First-principles data

1. amorphous mixed oxide of indium, gallium and zinc in the atomic proportions 1:3:2, H atom (of a hydroxyl; nearest O at 0.966 and 2.20 Å; its O has Ga at 1.89 Å (which has 4 O), Zn at 2.19 Å (5 O)) at interstitial H (charge -1; as a hydroxyl; nearest metals Ga at 2.4 Å, Zn at 2.7 Å, Ga at 2.9 Å, In at 3.1 Å and In at 3.2 Å): HSE06 on r2SCAN geometries (remark: such values missed their lab check, which had only other elements; a learned potential made the glass; metals trap two of the electrons, and in HSE06 such forms are almost never as stable as charge +1; includes a lasting rearrangement of the glass) ²H quadrupolar coupling constant (C_Q) 0.303 MHz, quadrupole asymmetry parameter η 0.04
2. amorphous Ga2O3, H atom (of a hydroxyl; nearest O at 0.994 and 1.69 Å; its O has Ga at 1.86 Å (which has 4 O), Ga at 1.96 Å (5 O)) at interstitial H (charge +1; as a hydroxyl; nearest metals Ga at 2.4 Å, Ga at 2.5 Å, Ga at 2.6 Å, Ga at 2.7 Å and Ga at 3.2 Å): LAK on r2SCAN geometries (remark: such values missed their lab check, which had only other elements; a learned potential made the glass) ²H quadrupolar coupling constant (C_Q) 0.203 MHz, quadrupole asymmetry parameter η 0.05
3. reduced-density amorphous InGaZnO4 (ρ = 5.24 g cm⁻³), H atom (of a hydroxyl; nearest O at 0.968 and 2.37 Å; its O has Zn at 1.99 Å (which has 4 O), In at 2.19 Å (4 O)) at interstitial H (charge -1; as a hydroxyl; nearest metals In at 2.6 Å, Zn at 2.6 Å, Ga at 3.0 Å, Ga at 3.0 Å and Ga at 3.1 Å): r2SCAN meta-GGA (remark: such values missed their lab check, which had only other elements; a learned potential made the glass; metals trap two of the electrons, and in HSE06 such forms are almost never as stable as charge +1) ²H quadrupolar coupling constant (C_Q) 0.295 MHz, quadrupole asymmetry parameter η 0.02
4. amorphous mixed oxide of indium, gallium and zinc in the atomic proportions 4:2:3, H atom (of a hydroxyl; nearest O at 0.971 and 1.99 Å; its O has Zn at 1.93 Å (which has 4 O), Zn at 2.02 Å (5 O), Zn at 2.38 Å (5 O)) at interstitial H (charge -1; as a hydroxyl; nearest metals Zn at 2.4 Å, Zn at 2.4 Å, Ga at 2.5 Å, Zn at 2.6 Å and Ga at 2.8 Å): LAK on r2SCAN geometries (remark: such values missed their lab check, which had only other elements; a learned potential made the glass; it may ionize in a larger cell; metals trap two of the electrons, and in HSE06 such forms are almost never as stable as charge +1) ²H quadrupolar coupling constant (C_Q) 0.271 MHz, quadrupole asymmetry parameter η 0.07
5. amorphous mixed oxide of indium, gallium and zinc in the atomic proportions 10:1:1, H atom (neighbours In at 1.80 Å (which has 4 O), In at 2.12 Å (5 O); nearest O at 2.27 and 2.66 Å) at an O vacancy holding one H (charge -1; as H on metal; the missing O was bonded to 4 In; nearest metals In at 1.7 Å, In at 1.9 Å, In at 2.2 Å, In at 3.1 Å and In at 3.7 Å): HSE06 on r2SCAN geometries (remark: such values missed their lab check, which had only other elements; a learned potential made the glass; it may ionize in a larger cell; metals trap two of the electrons, and in HSE06 such forms are almost never as stable as charge +1) ²H quadrupolar coupling constant (C_Q) 0.066 MHz, quadrupole asymmetry parameter η 0.09
6. amorphous In-Ga-Zn oxide (In:Ga:Zn = 5:1:3), H atom (of a hydroxyl; nearest O at 0.983 and 1.89 Å; its O has Zn at 2.09 Å (which has 4 O), Zn at 2.10 Å (4 O), In at 2.21 Å (5 O)) at an O vacancy holding two H (charge +2; as one H on metal and a hydroxyl; the missing O was bonded to 3 In and 1 Ga; nearest metals Ga at 1.8 Å, In at 2.3 Å, In at 2.3 Å, In at 2.3 Å and In at 3.5 Å): LAK on r2SCAN geometries (remark: such values missed their lab check, which had only other elements; a learned potential made the glass) ²H quadrupolar coupling constant (C_Q) 0.240 MHz, quadrupole asymmetry parameter η 0.04
7. a-InZnO (In:Zn = 1:3), H atom (neighbours Zn at 1.69 Å (which has 3 O), In at 1.87 Å (4 O); nearest O at 2.66 and 2.79 Å) at an O vacancy holding one H (charge +1; as H on metal; the missing O was bonded to 2 In and 2 Zn; nearest metals Zn at 1.8 Å, In at 2.2 Å, In at 2.4 Å, Zn at 2.6 Å and Zn at 3.0 Å): r2SCAN meta-GGA (remark: such values missed their lab check, which had only other elements; a learned potential made the glass) ²H quadrupolar coupling constant (C_Q) 0.068 MHz, quadrupole asymmetry parameter η 0.28
8. amorphous mixed oxide of indium, gallium and zinc in the atomic proportions 5:1:6, H atom (of a hydroxyl; nearest O at 1.018 and 1.52 Å; its O has Zn at 2.03 Å (which has 4 O), In at 2.16 Å (5 O)) at interstitial H (charge -1; as a hydroxyl; nearest metals Zn at 2.3 Å, In at 2.6 Å, In at 2.8 Å, Zn at 2.9 Å and In at 2.9 Å): LAK on r2SCAN geometries (remark: such values missed their lab check, which had only other elements; a learned potential made the glass; it may ionize in a larger cell; metals trap two of the electrons, and in HSE06 such forms are almost never as stable as charge +1) ²H quadrupolar coupling constant (C_Q) 0.149 MHz, quadrupole asymmetry parameter η 0.02
9. amorphous mixed oxide of indium, gallium and zinc in the atomic proportions 1:1:2, H atom (neighbours In at 1.78 Å (which has 5 O), In at 1.94 Å (5 O); nearest O at 2.41 and 2.43 Å) at interstitial H (charge -1; as H on metal; nearest metals In at 1.8 Å, In at 2.0 Å, In at 2.9 Å, Zn at 3.0 Å and Zn at 3.0 Å): HSE06 on r2SCAN geometries (remark: such values missed their lab check, which had only other elements; a learned potential made the glass; usually not the lowest form at this charge; includes a lasting rearrangement of the glass) ²H quadrupolar coupling constant (C_Q) 0.084 MHz, quadrupole asymmetry parameter η 0.01
10. amorphous Ga-Zn oxide (Ga:Zn = 5:1), H atom (of a hydroxyl; nearest O at 0.983 and 1.78 Å; its O has Ga at 1.86 Å (which has 4 O), Ga at 1.90 Å (5 O)) at interstitial H (charge +1; as a hydroxyl; nearest metals Ga at 2.4 Å, Ga at 2.6 Å, Ga at 2.6 Å, Ga at 2.8 Å and Ga at 3.4 Å): LAK on r2SCAN geometries (remark: such values missed their lab check, which had only other elements; a learned potential made the glass; includes a lasting rearrangement of the glass) ²H quadrupolar coupling constant (C_Q) 0.238 MHz, quadrupole asymmetry parameter η 0.11
11. a-GaZnO (Ga:Zn = 1:2), H atom (of a hydroxyl; nearest O at 0.993 and 1.63 Å; its O has Ga at 1.86 Å (which has 5 O), Zn at 2.17 Å (4 O), Zn at 2.28 Å (4 O)) at interstitial H (charge -1; as a hydroxyl; nearest metals Ga at 2.4 Å, Zn at 2.5 Å, Zn at 2.5 Å, Zn at 2.6 Å and Zn at 3.0 Å): HSE06 on r2SCAN geometries (remark: such values missed their lab check, which had only other elements; a learned potential made the glass; it may ionize in a larger cell; metals trap two of the electrons, and in HSE06 such forms are almost never as stable as charge +1) ²H quadrupolar coupling constant (C_Q) 0.210 MHz, quadrupole asymmetry parameter η 0.07
12. amorphous In-Ga oxide (In:Ga = 1:1), H atom (neighbours Ga at 1.62 Å (which has 3 O), Ga at 1.89 Å (4 O); nearest O at 2.50 and 2.69 Å) at an O vacancy holding one H (charge -1; as H on metal; the missing O was bonded to 1 In and 2 Ga; nearest metals Ga at 1.9 Å, Ga at 2.0 Å, In at 2.2 Å, In at 3.1 Å and Ga at 3.2 Å): LAK on r2SCAN geometries (remark: such values missed their lab check, which had only other elements; a learned potential made the glass; it may ionize in a larger cell; metals trap two of the electrons, and in HSE06 such forms are almost never as stable as charge +1) ²H quadrupolar coupling constant (C_Q) 0.085 MHz, quadrupole asymmetry parameter η 0.11
13. a-InZnO (In:Zn = 1:2), H atom (of a hydroxyl; nearest O at 0.966 and 2.45 Å; its O has Zn at 2.07 Å (which has 4 O), In at 2.16 Å (5 O), In at 2.20 Å (6 O)) at interstitial H (charge +1; as a hydroxyl; nearest metals Zn at 2.5 Å, Zn at 2.6 Å, In at 2.6 Å, In at 2.6 Å and Zn at 2.8 Å): LAK on r2SCAN geometries (remark: such values missed their lab check, which had only other elements; a learned potential made the glass) ²H quadrupolar coupling constant (C_Q) 0.302 MHz, quadrupole asymmetry parameter η 0.01
14. a-InGaO (In:Ga = 3:1), H atom (neighbours Ga at 1.60 Å (which has 3 O), In at 2.05 Å (5 O); nearest O at 2.74 and 2.77 Å) at an O vacancy holding two H (charge +2; as one H on metal and a hydroxyl; the missing O was bonded to 2 In and 2 Ga; nearest metals Ga at 2.0 Å, In at 2.2 Å, Ga at 2.2 Å, In at 2.7 Å and Ga at 3.4 Å): HSE06 on r2SCAN geometries (remark: such values missed their lab check, which had only other elements; a learned potential made the glass) ²H quadrupolar coupling constant (C_Q) 0.085 MHz, quadrupole asymmetry parameter η 0.17
15. a-GaZnO (Ga:Zn = 1:5), H atom (neighbours Zn at 1.68 Å (which has 3 O), Zn at 1.77 Å (3 O); nearest O at 2.67 and 2.90 Å) at an O vacancy holding two H (charge +2; as one H on metal and a hydroxyl; the missing O was bonded to 4 Zn; nearest metals Zn at 2.1 Å, Zn at 2.2 Å, Zn at 2.3 Å, Zn at 2.8 Å and Zn at 3.7 Å): HSE06 on r2SCAN geometries (remark: such values missed their lab check, which had only other elements; a learned potential made the glass) ²H quadrupolar coupling constant (C_Q) 0.046 MHz, quadrupole asymmetry parameter η 0.67
16. a-InZnO (In:Zn = 2:1), H atom (neighbours Zn at 1.74 Å (which has 4 O), In at 1.89 Å (4 O); nearest O at 2.73 and 2.82 Å) at an O vacancy holding one H (charge +1; as H on metal; the missing O was bonded to 2 In and 2 Zn; nearest metals In at 2.1 Å, Zn at 2.2 Å, Zn at 2.6 Å, In at 2.6 Å and Zn at 3.3 Å): r2SCAN meta-GGA (remark: such values missed their lab check, which had only other elements; a learned potential made the glass) ²H quadrupolar coupling constant (C_Q) 0.063 MHz, quadrupole asymmetry parameter η 0.16
17. amorphous In2O3 (a-In2O3), H atom (of a hydroxyl; nearest O at 0.972 and 2.46 Å; its O has In at 2.18 Å (which has 5 O), In at 2.20 Å (6 O), In at 2.25 Å (5 O)) at interstitial H (charge +1; as a hydroxyl; nearest metals In at 2.6 Å, In at 2.6 Å, In at 2.7 Å, In at 3.1 Å and In at 3.3 Å): LAK on r2SCAN geometries (remark: such values missed their lab check, which had only other elements; a learned potential made the glass) ²H quadrupolar coupling constant (C_Q) 0.283 MHz, quadrupole asymmetry parameter η 0.05
18. amorphous mixed oxide of indium, gallium and zinc in the atomic proportions 3:1:1, H atom (of a hydroxyl; nearest O at 0.972 and 2.22 Å; its O has In at 2.24 Å (which has 5 O), In at 2.33 Å (6 O), In at 2.37 Å (6 O), Zn at 2.49 Å (5 O)) at interstitial H (charge +1; as a hydroxyl; nearest metals Zn at 2.5 Å, In at 2.7 Å, Zn at 2.7 Å, In at 2.8 Å and Zn at 2.8 Å): LAK on r2SCAN geometries (remark: such values missed their lab check, which had only other elements; a learned potential made the glass) ²H quadrupolar coupling constant (C_Q) 0.277 MHz, quadrupole asymmetry parameter η 0.03
19. amorphous mixed oxide of indium, gallium and zinc in the atomic proportions 1:1:4, H atom (neighbours Zn at 1.64 Å (which has 2 O), Zn at 1.71 Å (4 O); nearest O at 2.57 and 2.82 Å) at an O vacancy holding one H (charge -1; as H on metal; the missing O was bonded to 4 Zn; nearest metals Zn at 1.1 Å, Zn at 1.6 Å, Zn at 2.2 Å, Zn at 3.2 Å and Zn at 3.3 Å): HSE06 on r2SCAN geometries (remark: such values missed their lab check, which had only other elements; a learned potential made the glass; metals trap two of the electrons, and in HSE06 such forms are almost never as stable as charge +1; includes a lasting rearrangement of the glass) ²H quadrupolar coupling constant (C_Q) 0.068 MHz, quadrupole asymmetry parameter η 0.40
20. amorphous mixed oxide of indium, gallium and zinc in the atomic proportions 1:3:6, H atom (of a hydroxyl; nearest O at 1.002 and 1.61 Å; its O has Zn at 2.02 Å (which has 4 O), In at 2.20 Å (6 O), In at 2.26 Å (6 O)) at interstitial H (charge -1; as a hydroxyl; nearest metals Zn at 2.4 Å, Zn at 2.7 Å, In at 2.7 Å, In at 2.7 Å and In at 2.8 Å): LAK on r2SCAN geometries (remark: such values missed their lab check, which had only other elements; a learned potential made the glass; metals trap two of the electrons, and in HSE06 such forms are almost never as stable as charge +1; includes a lasting rearrangement of the glass) ²H quadrupolar coupling constant (C_Q) 0.182 MHz, quadrupole asymmetry parameter η 0.05
21. amorphous mixed oxide of indium, gallium and zinc in the atomic proportions 3:1:2, H atom (neighbours Zn at 1.71 Å (which has 4 O), In at 1.88 Å (4 O); nearest O at 2.55 and 2.59 Å) at interstitial H (charge -1; as H on metal; nearest metals Zn at 1.7 Å, In at 1.9 Å, In at 2.8 Å, Zn at 3.0 Å and Zn at 3.2 Å): LAK on r2SCAN geometries (remark: such values missed their lab check, which had only other elements; a learned potential made the glass; usually not the lowest form at this charge; includes a lasting rearrangement of the glass) ²H quadrupolar coupling constant (C_Q) 0.053 MHz, quadrupole asymmetry parameter η 0.57
22. a-InZnO (In:Zn = 1:1), H atom (of a hydroxyl; nearest O at 1.017 and 1.50 Å; its O has Zn at 1.96 Å (which has 4 O), Zn at 2.03 Å (5 O), Zn at 2.07 Å (5 O)) at interstitial H (charge +1; as a hydroxyl; nearest metals Zn at 2.2 Å, Zn at 2.4 Å, Zn at 2.5 Å, In at 2.6 Å and In at 2.7 Å): LAK on r2SCAN geometries (remark: such values missed their lab check, which had only other elements; a learned potential made the glass; includes a lasting rearrangement of the glass) ²H quadrupolar coupling constant (C_Q) 0.145 MHz, quadrupole asymmetry parameter η 0.06
23. amorphous In-Ga-Zn oxide (In:Ga:Zn = 2:2:1), H atom (neighbours Ga at 1.75 Å (which has 4 O), Zn at 1.85 Å (4 O), In at 2.04 Å (5 O); nearest O at 2.40 and 2.49 Å) at interstitial H (charge -1; as H on metal; nearest metals Ga at 1.8 Å, Zn at 1.9 Å, In at 2.0 Å, Ga at 3.3 Å and Zn at 3.7 Å): r2SCAN meta-GGA (remark: such values missed their lab check, which had only other elements; a learned potential made the glass; usually not the lowest form at this charge) ²H quadrupolar coupling constant (C_Q) -0.033 MHz, quadrupole asymmetry parameter η 0.56
24. amorphous In-Ga oxide (In:Ga = 2:1), H atom (neighbours In at 1.81 Å (which has 6 O), In at 2.20 Å (5 O); nearest O at 2.55 and 2.55 Å) at interstitial H (charge -1; as H on metal; nearest metals In at 1.8 Å, In at 2.2 Å, In at 2.5 Å, In at 3.0 Å and In at 3.2 Å): LAK on r2SCAN geometries (remark: such values missed their lab check, which had only other elements; a learned potential made the glass; usually not the lowest form at this charge; includes a lasting rearrangement of the glass) ²H quadrupolar coupling constant (C_Q) 0.048 MHz, quadrupole asymmetry parameter η 0.42
25. amorphous mixed oxide of indium, gallium and zinc in the atomic proportions 2:1:1, H atom (of a hydroxyl; nearest O at 0.979 and 1.97 Å; its O has Ga at 1.93 Å (which has 5 O), In at 2.08 Å (6 O)) at interstitial H (charge -1; as a hydroxyl; nearest metals Ga at 2.4 Å, In at 2.7 Å, In at 2.9 Å, Zn at 2.9 Å and In at 3.1 Å): LAK on r2SCAN geometries (remark: such values missed their lab check, which had only other elements; a learned potential made the glass; the structure isn't a minimum in HSE06; it may ionize in a larger cell; metals trap two of the electrons, and in HSE06 such forms are almost never as stable as charge +1; includes a lasting rearrangement of the glass) ²H quadrupolar coupling constant (C_Q) 0.250 MHz, quadrupole asymmetry parameter η 0.11